Within RPBE, a single Ru adatom on Ta(110) with Co in a quarter of its top layer (remark: not checked against measurements; the adatom is metastable, as it's lower once it enters or rearranges the surface; it may sink or react before it hops; it's partly embedded in the top layer; the slab's magnetism may be an artefact; the added element's arrangement is assumed) is found to have an adatom migration barrier for hopping in the most favourable direction of 0.972 eV and an exchange diffusion barrier with a surface atom of 0.107 eV.
Within DFT (PBEsol), a single Ge adatom on one-layer MoTe2 (remark: the same calculation in r2SCAN+rVV10 missed its lab check on barriers; the search for paths was incomplete; assumes that the spin changes freely along the path; functionals disagree on its spin) is found to have an adatom migration barrier for hopping in the most favourable direction of 0.071 eV.
one adsorbed In atom on an Ir(100) substrate was studied in DFT (PBEsol) (remark: the same calculation in r2SCAN+rVV10 missed its lab check on barriers), where its adatom migration barrier for hopping in the most favourable direction equals 0.580 eV.
one W atom adsorbed on two Ag monolayers grown pseudomorphically on Ru(0001) was studied in DFT (PBEsol) (remark: not checked against measurements; the adatom is metastable, as it's lower once it enters or rearranges the surface; it may sink or react before it hops; the adatom is partly embedded, or the surface buckles under it; the added element's arrangement is assumed), where its adatom migration barrier for hopping in the most favourable direction equals 0.084 eV.
Within RPBE, a lone Co adatom on the Ti-alloyed Cu(111) surface, with Ti in 25% of top-layer sites (remark: not checked against measurements; the search for paths was incomplete; the adatom is metastable, as it's lower once it enters or rearranges the surface; functionals disagree on its spin; the added element's arrangement is assumed) is found to have an adatom migration barrier for hopping in the most favourable direction of 0.431 eV.
a single Y adatom on uncoated TiN(100) was studied in r2SCAN+rVV10 (remark: this method missed its lab check on barriers; the program warned about an electronic state), where its adatom migration barrier for hopping in the most favourable direction equals 0.226 eV.
Within RPBE, one adsorbed S atom on an Al(100) substrate (remark: the same calculation in r2SCAN+rVV10 missed its lab check on barriers) is found to have an adatom migration barrier for hopping in the most favourable direction of 0.195 eV.
Zr₁ on bare anatase TiO2(101) was studied in r2SCAN+rVV10 (remark: this method missed its lab check on barriers; the adatom is metastable, as it's lower once it enters or rearranges the surface; the program warned about an electronic state; assumes that the spin changes freely along the path), where its adatom migration barrier for hopping in the most favourable direction equals 1.935 eV.
one adsorbed Au atom on an W(211) substrate was studied in r2SCAN+rVV10 (remark: this method missed its lab check on barriers; the program warned about an electronic state; the slab's magnetism may be an artefact), where its adatom migration barrier for hopping in the most favourable direction equals 0.310 eV and its hopping diffusion barrier E_hop along the next-easiest direction after the easiest equals 0.460 eV.
a single Hf adatom on Au(111) was studied in DFT (PBEsol) (remark: the same calculation in r2SCAN+rVV10 missed its lab check on barriers; the adatom is metastable, as it's lower once it enters or rearranges the surface), where its adatom migration barrier for hopping in the most favourable direction equals 0.100 eV and its exchange diffusion barrier with a surface atom equals 0.344 eV.
Within r2SCAN+rVV10, a single Fe adatom on uncoated ZrN(100) (remark: this method missed its lab check on barriers; the program warned about an electronic state) is found to have an adatom migration barrier for hopping in the most favourable direction of 1.011 eV.
a single Y adatom on bare AlN(10-10) was studied in rev-vdW-DF2 (remark: the same calculation in r2SCAN+rVV10 missed its lab check on barriers), where its adatom migration barrier for hopping in the most favourable direction equals 0.739 eV and its hopping diffusion barrier E_hop along the next-easiest direction after the easiest equals 2.618 eV.
Within r2SCAN+rVV10, one adsorbed Si atom on an Mo(100) substrate (remark: this method missed its lab check on barriers; the slab's magnetism may be an artefact) is found to have an adatom migration barrier for hopping in the most favourable direction of 1.653 eV, a hopping diffusion barrier E_hop along the next-easiest direction after the easiest of 1.992 eV and an exchange diffusion barrier with a surface atom of 2.012 eV.
Within HSE06//r2SCAN+rVV10, a single V adatom on uncoated MgO(100) (remark: the same calculation in r2SCAN+rVV10 missed its lab check on barriers; functionals disagree on its spin) is found to have an adatom migration barrier for hopping in the most favourable direction of 0.451 eV.
a lone Na atom adsorbed on Cl-covered Si(100)-2×1 (two Cl per dimer, one on each Si atom) was studied in DFT (PBEsol) (remark: the same calculation in r2SCAN+rVV10 missed its lab check on barriers), where its adatom migration barrier for hopping in the most favourable direction equals 0.578 eV.
a single Sb adatom on Pd(100) was studied in r2SCAN+rVV10 (remark: this method missed its lab check on barriers; the slab's magnetism may be an artefact), where its adatom migration barrier for hopping in the most favourable direction equals 1.229 eV and its exchange diffusion barrier with a surface atom equals 1.010 eV.